First-principles data

1. KBiSSe [R3m], neutral selenium on the sulfur site, supercell of 28 atoms: DD-RSH-CAM calculated largest spacing between adjacent energy levels near the Fermi level 2.019 eV, calculated electronic gap between occupied and empty levels 2.019 eV
2. CdHg₅STe₅ [Cm], aluminum dopant on a mercury site (site 5 of 5), on 1 of 15 sublattice sites: r2SCAN lattice parameter along the a axis 15.09 Å, b 4.601 Å, length of lattice vector c 12.85 Å, average distance from the dopant site to its 4 nearest neighbors 2.655 Å, ΔV_atom/V_atom -0.410 %
3. Y₃Co₇Ni₂ [C2/m], neutral nickel vacancy, supercell of 36 atoms: r2SCAN N(E) within ~0.4 eV of EF 0.892 states/eV per atom, spin polarization near EF -55.67 %, total magnetization of the cell 29.06 μ_B, max. atomic spin moment ms 1.740 μ_B
4. Cu5AsSe6 [C2/m], neutral Se vacancy (site 1 of 2), 36-atom cell: r2SCAN N(E) within ~0.4 eV of EF 0.436 states/eV per atom
5. Hf₃Pd₄ [R-3], neutral hafnium on the palladium site (14-fold site), 28-atom supercell, Hf-rich conditions: r2SCAN formation energy 0.80 eV
6. La₄Zn₃Si₅ [P-6m2], gallium dopant on a zinc site (site 1 of 2), on 1 of 9 sublattice sites: optB88-vdW (remark: doubtful: it includes the strain energy of another functional's geometry) energy of substitution -0.35 eV
7. FeCo₃Ga₄ [P4/mmm]: PBEsol c13 154.8 GPa, c33 292.3 GPa, c44 125.7 GPa, max. atomic spin moment ms 0.238 μ_B, Poisson's ratio νH in the Hill approximation 0.295
8. VMo [Fd-3m]: HSE06 calculated bandgap energy 0.00 eV
9. AgGaSTe [Cc]: HSE06 formation enthalpy -0.49 eV atom⁻¹
10. MnRuIrGa [R3m]: r2SCAN N(E) within ~0.4 eV of EF 0.495 states/eV per atom, max. atomic spin moment ms 3.521 μ_B
11. CaY₄Pt₅, slab cut parallel to the (101) plane, ≈10-Å-thick layer, film plane {510} in the underlying cubic frame, outermost Pt exchanged for Au: r2SCAN N(E) within ~0.2 eV of EF 0.547 states/eV per atom
12. Sc₂Zn [I4/mmm], (100) surface plane, 8.1 Å thin film: r2SCAN mean distance to the closest neighbouring atom 2.854 Å, height difference between the highest and lowest nuclei in the film 6.628 Å, min. internuclear distance 2.798 Å
13. Pt5Se9Te [P3m1], neutral Se vacancy (site 2 of 9), 60-atom cell, from the pure elements: r2SCAN+D3(BJ) formation energy 2.13 eV
14. Sc₂PAs [P4/mmm], antimony dopant on an arsenic site, on 1 of 8 sublattice sites: r2SCAN energy of substitution 1.52 eV
15. Pb₂SeTe [R3m], antimony dopant on a selenium site, on 1 of 7 sublattice sites: SevenNet-0 (machine-learned potential) energy of substitution 1.20 eV
16. TiTaAlC [P-6m2], neutral tantalum on the aluminum site (next to 6 Al and 6 Ta), supercell of 32 atoms: SG4 N(E) within ~0.4 eV of EF 0.416 states/eV per atom
17. La₂Cu₂O₅ [Pbam], hafnium dopant on a lanthanum site, on 1 of 8 sublattice sites: optB88-vdW N(E) within ~0.4 eV of EF 0.261 states/eV per atom
18. Tb₂Ni₂Sn [P4/mbm], (100) surface plane, 7.2 Å thin film: PBEsol work function 3.01 eV
19. Nb₅GaSn₂ [C2/c], (010) surface plane, 10.6 Å thin film: r2SCAN surface energy per unit area 2.01 J m-2
20. CaAgAs [P-62m]: r2SCAN calculated bandgap energy 0.00 eV
21. Ta3VN4 [P-6m2]: PBEsol+DMFT largest persistent d-electron local moment in the paramagnet 0.000 μ_B, largest instantaneous d-electron local moment 1.684 μ_B, quasiparticle mass renormalization 1.113
22. Sr₂Zn₃Al₄Si [P-4m2], neutral silicon on the zinc site (4-fold site), supercell of 30 atoms: r2SCAN average outward movement of the atoms coordinating the defect site -0.008 Å, maximum displacement of a host atom from its unrelaxed position 0.111 Å
23. cubic Zn₃N₂, iron dopant on a zinc site, on 1 of 24 sublattice sites: r2SCAN total magnetization of the cell 4.074 μ_B, max. atomic spin moment ms 3.222 μ_B
24. Rb₂K₂LiAgAs₂ [P-1]: vdW-DF CBM effective mass 0.25 m_e